Calculated properties

We ran CCSD(T)//ωB97X-D3(BJ) on the vapor-phase conversion of AlH(C$_2$H$_5$)$_2$ and SiH$_4$ into AlH$_2$(C$_2$H$_5$) and SiH$_3$CH$_2$CH$_3$ by exchange of ligands (remark: not checked against measurements) and found that its reaction enthalpy at 298 K is -2.7 kJ/mol. We ran HSE06 (relaxed in HSE06) on self-trapped holes (a peroxide at charge +2) in amorphous Ga-Zn oxide (Ga:Zn = 1:5) (on atoms near (within a few Å of) an O site of the highest valence state, which started with one Ga bond of 1.89 Å and Zn bonds of 2.02, 2.08 and 2.16 Å) (remark: a learned potential made the glass; not checked against measurements, and a related check on crystals missed; one site in one model; includes a lasting rearrangement of the glass; a lower form of another sort isn't counted) and found that its transition level below conduction band (+2/+1) is 0.64 eV, its transition level below conduction band (+1/0) is 2.39 eV, its transition level above valence band (+2/+1) is 1.96 eV and its transition level above valence band (+1/0) is 0.20 eV. We ran r2SCAN on InGaZnO4 (R3m) with Ce on 11.1% of the Zn sites (1.4×10²¹ cm⁻³) (crystal with Ga and Zn in separate layers, periodic array of neutral dopants, at the undoped r2SCAN lattice) (remark: not checked against measurements) and found that its mean linear lattice strain if the cell were freed is 0.841 %, its lattice strain along c if the cell were freed is 1.580 %, its lattice strain perpendicular to c if the cell were freed is 0.471 %, its linear lattice strain per dopant density is 6.17 Å³ and its calculated change in the band gap from the dopants' lattice strain alone is -0.116 eV. When an O atom (bonded to 1 In and 2 Ga; to 2 In and 2 Ga without the defect; 3.42 Å from the defect) at interstitial H (charge -1; as a hydroxyl; nearest metals Zn at 2.4 Å, In at 2.6 Å, In at 2.7 Å, In at 3.0 Å and In at 3.3 Å) in amorphous phase of In-Ga-Zn-O with 4:1:1 cation stoichiometry is calculated with HSE06 on r²SCAN geometries (remark: such values missed their lab check; a learned potential made the glass; metals trap two of the electrons, and in HSE06 such forms are almost never as stable as charge +1; includes a lasting rearrangement of the glass), the quadrupole coupling C_Q of ¹⁷O is 3.73 MHz. We ran r²SCAN on HSE06 geometries on interstitial Ir in β-Si3N4 in P63/m (charge -2, spin 1/2, about C3h symmetry, nucleus: Si with 4 N at 1.71 to 1.74 Å, 3.98 Å from the atom with the most spin, mean of 6 alike) (remark: this charge is never the stable one; the isotropic part lacks core polarization) and found that its isotropic ²⁹Si hyperfine coupling a is 1.08 MHz and its axial ²⁹Si hyperfine coupling b (A∥ = a + 2b) is -0.34 MHz. We ran r2SCAN on an O atom (bonded to 2 In and 2 Zn; 3.04 Å from the defect) at an O vacancy (charge +2; the missing O was bonded to 3 In; nearest metals In at 2.3 Å, In at 2.7 Å, In at 2.8 Å, Zn at 2.9 Å and Zn at 3.0 Å) in amorphous indium-zinc oxide (2:1 In:Zn) (remark: such values missed their lab check; a learned potential made the glass; includes a lasting rearrangement of the glass) and found that its quadrupole coupling C_Q of ¹⁷O is 3.77 MHz and its field-gradient asymmetry η is 0.74. We ran LAK on r²SCAN geometries on a Zn atom (bonded to 4 O; 3.87 Å from the defect) at interstitial H (charge +1; as a hydroxyl; nearest metals Zn at 2.4 Å, Zn at 2.5 Å, Zn at 2.7 Å, In at 2.8 Å and Zn at 3.0 Å) in amorphous indium-zinc oxide (1:3 In:Zn) (remark: such values missed their lab check; a learned potential made the glass; the sign means little, as η is near 1) and found that its quadrupole coupling C_Q of ⁶⁷Zn is -15.5 MHz. We ran r²SCAN+rVV10 on an MFM capacitor at 0 V (ferroelectric: Pca21 ZrO$_2$ (111), both electrodes: Ag (111)) (N = 6 cation planes, face-centred cubic Ag strained to the film, sharp interfaces, monodomain, P measured from the cubic fluorite phase, planes counted along P) (remark: not checked against measurements; the electrode is strained by up to 6.2%) and found that its density of states at the Fermi level in cation plane 1 is 0.018 per eV per cation, its density of states at the Fermi level in cation plane 2 is 0.0010 per eV per cation, its density of states at the Fermi level in cation plane 3 is 7.5e-05 per eV per cation, its density of states at the Fermi level in cation plane 4 is 0.00016 per eV per cation, its density of states at the Fermi level in cation plane 5 is 0.0032 per eV per cation and its density of states at the Fermi level in cation plane 6 is 0.057 per eV per cation. When gaseous WClF4 is calculated with ωB97X-D3(BJ), the dipole moment is 0.03 D. When the reaction Ni(CH2CHCH2)2(g) → Ni(s) + 4/3 CH3CHCH2(g) + C2H2(g) is calculated with r²SCAN+rVV10//rev-vdW-DF2 (remark: this method missed its lab check, putting depositions too far uphill), the electronic reaction energy is 1.06 eV, the reaction free energy with each gas at 1 bar (200 °C) is -0.09 eV, the reaction free energy with each gas at 1 bar (300 °C) is -0.32 eV and the reaction free energy with each gas at 1 bar (400 °C) is -0.55 eV. When the aqueous cleavage of the Sn-O bond of Sn(OH)3-OGa(OH)2(H2O) (a cluster model of an oxide of In, Ga, Zn or Sn, such as IGZO or ITO) by H2O2 (keeping its O-O bond) (3 additional explicit waters, etchant concentration 1 mol/L, via initial coordination of the entering group to the metal) is calculated with LC-ωPBE-D3(BJ)/SMD//B3LYP-D4 (remark: this method missed its lab check; includes the metal's uptake of water; the metal may hold too few waters; forms with a further bridge, which can be much lower, were left out), the Gibbs energy of the first transition state relative to the separated reactants (Sn-O forms, 25 °C) is -29.8 kJ/mol, the Gibbs energy of the first intermediate relative to the separated reactants (with the bond whole and a new group other than water on the metal, 25 °C) is -57.3 kJ/mol and the Gibbs energy of the second transition state relative to the separated reactants (H transfer, 25 °C) is -45.9 kJ/mol. When the aqueous cleavage of the Si-O bond of Si(OSiH3)3-OH (a cluster model of SiO2) by OH⁻ with N(CH3)4⁺ (3 further explicit waters, etchant at 1 mol/L, its parts already together, associative path) is calculated with ωB97M-V/SMD//B3LYP-D4 (remark: this method missed its lab check), the electronic energy of the reactant complex relative to the separated reactants is -94.7 kJ/mol, the electronic energy of the first transition state relative to the separated reactants (Si-O forms and H transfer) is -43.4 kJ/mol, the electronic energy of the intermediate relative to the separated reactants (adduct) is -103.3 kJ/mol, the electronic energy of the second transition state relative to the separated reactants (Si-O breaks and H transfer) is -45.0 kJ/mol and the electronic energy of the product complex relative to the separated reactants is -97.7 kJ/mol. We ran r²SCAN + transition-state theory on molecular H$_2$ at an interstitial site in a-In$_2$O$_3$ (void-adjacent site average) (remark: a learned potential made the glass; not checked against measurements) and found that its log10 of the lowest-barrier hop's rate per second (charge 0, H2 moves to another place, at 100 °C) is 2.7, its log10 of the lowest-barrier hop's rate per second (charge 0, H2 moves to another place, at 250 °C) is 5.5 and its log10 of the lowest-barrier hop's rate per second (charge 0, H2 moves to another place, at 400 °C) is 7.1. We ran RPBE//rev-vdW-DF2 on the elementary step CH$_3$CH(CH$_3$)OH* → CH$_3$CH(CH$_2$)OH* + H* on Mo(110) precovered with 2.3 cyclopentadienyl groups per nm² (in-plane cell area 1.75 nm²) (remark: the clean surface's cell may differ in width) and found that its energy of the transition state less that on the clean surface, both relative to the gas is 0.57 eV. When a Ga atom (bonded to 4 O; 3.85 Å from the defect) at an O vacancy (charge +2; the missing O was bonded to 3 Ga; nearest metals Ga at 1.8 Å, Ga at 2.1 Å, Ga at 2.8 Å, In at 3.1 Å and Ga at 3.5 Å) in amorphous In-Ga oxide (In:Ga = 1:2) is calculated with r2SCAN (remark: not checked against measurements; a learned potential made the glass; without the cell's charged background, about 0.2 eV higher per unit of positive charge; with the core hole its sign may differ), the initial-state Ga 1s binding-energy shift (relative to its element's mean in the defect-free film) is 0.12 eV and the initial-state Ga 1s binding-energy shift (relative to the same atom without the defect) is 0.18 eV. We ran r²SCAN-D4/SMD//B3LYP-D4 on the aqueous oxidation of the Si-Si bond of SiF3-SiH2SiH3 (a cluster model of silicon) by HO2⁻ (3 further explicit waters, etchant at 1 mol/L, an alternative to the lowest path found, multistep oxidation) (remark: this method missed its lab check; rough, as a constrained structure stands in for a saddle) and found that its Gibbs energy barrier at 25 °C (largest rise from the reactants or any minimum reached first) is 21.3 kJ/mol. We ran PBE0-D3(BJ)/SMD//B3LYP-D4 on the aqueous reaction Si(NHSiH$_3$)$_2$(NH$_2$)-NHSiH$_3$ + HF + HCl (Si–N cleavage, silicon nitride cluster model) (reactants plus 3 explicit H2O, preformed etchant complex conc. 1 M, associative mechanism) (remark: this method missed its lab check) and found that its Gibbs energy of the reactant complex relative to the separated reactants (25 °C) is -36.5 kJ/mol, its Gibbs energy of the first transition state relative to the separated reactants (Si-F forms and H transfer, 25 °C) is -5.2 kJ/mol, its Gibbs energy of the first intermediate relative to the separated reactants (adduct, 25 °C) is -46.2 kJ/mol, its Gibbs energy of the second transition state relative to the separated reactants (H transfer, 25 °C) is -43.6 kJ/mol, its Gibbs energy of the second intermediate relative to the separated reactants (adduct, 25 °C) is -73.6 kJ/mol and its Gibbs energy of the third intermediate relative to the separated reactants (adduct, 25 °C) is -72.0 kJ/mol. When an O atom (in ClH2NOV; bonded to V; accepting 2 H bonds from O) of the adsorbed product of the step O-VOCl2* + NH3 → O-VOCl(NH2)* + HCl (earlier: VOCl3 binds at O-H and loses Cl as HCl) on α-cristobalite SiO$_2$(101) slab with single (Q3) silanols at a coverage of 4.9 nm⁻² (0.61 nm⁻² coverage) is calculated with HSE06 ΔSCF on r²SCAN+rVV10 geometries (remark: not checked against measurements; the product may have lower forms), the core-level O 1s binding-energy shift (relative to O bonded to V in gaseous VOCl3) is -1.18 eV. When an O atom (bonded to 1 In, 1 Ga and 1 Zn; 3.28 Å from the defect) at interstitial H (charge -1; as a hydroxyl; nearest metals Ga at 2.3 Å, Zn at 2.6 Å, Ga at 2.6 Å, In at 2.8 Å and Zn at 2.9 Å) in amorphous In-Ga-Zn oxide (In:Ga:Zn = 1:4:1) is calculated with r2SCAN (remark: not checked against measurements; a learned potential made the glass; metals trap two of the electrons, and in HSE06 such forms are almost never as stable as charge +1; includes a lasting rearrangement of the glass; without the cell's charged background, about 0.2 eV higher per unit of positive charge; with the core hole its sign may differ), the initial-state O 1s binding-energy shift (relative to its element's mean in the defect-free film) is -0.03 eV and the initial-state O 1s binding-energy shift (relative to the same atom without the defect) is 0.05 eV. We ran PBE0-D3(BJ)//ωB97X-D3(BJ) on gaseous Hf(CF3)(NMe2)3 (name: tris(dimethylamido)(trifluoromethyl)hafnium) (remark: not checked against measurements; the ion is at best metastable) and found that its anion vertical detachment energy is 1.08 eV. We ran r²SCAN+rVV10 on (Zn, Ti) co-doped layered hexagonal GaN with 8.33% Zn and 8.33% Ti on the cation sites, layers held flat (in-plane lattice fixed to that of wurtzite (0001) at -2% biaxial strain, one Ga$_{40}$Zn$_4$Ti$_4$N$_{48}$ special quasirandom structure) (remark: not checked against measurements) and found that its energy relative to the wurtzite film is 578.9 meV per formula unit. When a ferroelectric o-phase (Pca21) Hf$_{0.5}$Zr$_{0.5}$O$_2$ (001) layer between two grounded O-terminated RuO$_2$ (100) contacts (8 cation planes thick, ordered alloy, rutile RuO2 strained to fit the film, abrupt single-domain model, polarization counted from cubic fluorite, with 1/2 O added for each outermost cation at its top interface, polarized toward the top interface) is calculated with TASK on r²SCAN+rVV10 geometries (remark: the same calculation in HSE06 missed its lab check), the electron barrier (interface that the polarization points away from) is 4.23 eV, the electron barrier (interface that the polarization points toward) is 4.71 eV, the hole barrier (interface that the polarization points away from) is 1.15 eV and the hole barrier (interface that the polarization points toward) is 0.67 eV. When an O atom (bonded to 3 In and 1 Ga; 2.72 Å from the defect) at interstitial H (charge -1; as H on metal; nearest metals Ga at 1.6 Å, In at 2.1 Å, Ga at 3.0 Å, Ga at 3.1 Å and Ga at 3.4 Å) in amorphous In-Ga oxide (In:Ga = 2:1) is calculated with r2SCAN (remark: such values missed their lab check; a learned potential made the glass; usually not the lowest form at this charge; the sign means little, as η is near 1), the quadrupole coupling C_Q of ¹⁷O is 1.87 MHz and the field-gradient asymmetry η is 0.93. When crystalline GaAlAs$_2$ (P-4m2) with 3.4×10²⁰ cm⁻³ of Mg impurities at 3.12% Ga-site occupancy (ordered alloy supercell, periodic charge-neutral doping, pristine r2SCAN lattice constants, SOC not included) is calculated with LAK on r²SCAN geometries (remark: the same calculation in HSE06 missed its lab check), the optical effective mass along c (undoped host with as many holes in rigid bands) is 0.482 m_e and the optical effective mass perpendicular to c (undoped host with as many holes in rigid bands) is 0.484 m_e.